DFT results

Task: estimate the r²SCAN result for WPd4Ag (#47).
Answer: width of hyperbolic range 0.00 eV and mean interband ε2 from 800 to 2500 nm 40

Q: What does r²SCAN give for Li4Rh2TlIn (#115)?
A: The width of hyperbolic range is 0.00 eV and the mean interband ε2 from 800 to 2500 nm is 30.